Calculated properties

Si, Cu on a lattice site (Cu(Si)), charge -2, spin 1/2, about Cs symmetry, nucleus: Si with 4 Si at 2.34 to 2.36 Å, 5.81 Å from the atom with the most spin / r2SCAN on HSE06 geometries / spin density integrated over the atom's Voronoi cell: 0.016 electrons